Computed values

Formula; Symmetry; Case; Theory; Remark; ⁹¹Zr anisotropic hyperfine coupling constant b (A∥ = a + 2b) [MHz]
monoclinic ZrO2; P21/c; N on O's site next to N on O's site, charge +1, spin 1/2, on the O site with 3 Zr at a mean 2.09 Å and the O site with 3 Zr at a mean 2.09 Å, about C1 symmetry, nucleus: Zr with 6 O at 2.04 to 2.30 Å and 1 N at 2.22 Å, 3.07 Å from the atom with the most spin; HSE; the isotropic part lacks core polarization; -7.28
zircon-type ZrSiO4; -; hydrogen–fluorine defect pair (H_i–F_O), charge -1, spin 1/2, about C1 symmetry, nucleus: Zr with 7 O at 2.19 to 2.35 Å and 1 F at 2.30 Å, with the most spin; PBEsol on HSE06 geometries; "hardly checked against measurements for such a metal; the orbital term is left out, and may be large; the isotropic part lacks core polarization"; 17.6
HfO2; Pca21; Ti on Hf's site next to Zr on Hf's site, charge +1, spin 1/2, about C1 symmetry, nucleus: Zr with 7 O at 2.01 to 2.51 Å, part of the defect, 4.68 Å from the atom with the most spin; HSE; "hardly checked against measurements for such a metal; a lower, rearranged state exists; the electron may be partly the host's own; the isotropic part lacks core polarization"; -1.39
HfZrO4; Pc; Ta on Hf's site next to Y on Zr's site, polar orthorhombic phase, Hf and Zr in alternate (001) planes, charge +1, spin 1/2, about C1 symmetry, nucleus: Zr with 7 O at 1.98 to 2.32 Å, 3.1 Å from the atom with the most spin; DD-PBE0 on HSE06 geometries; "a lower, rearranged state exists; the isotropic part lacks core polarization"; -0.33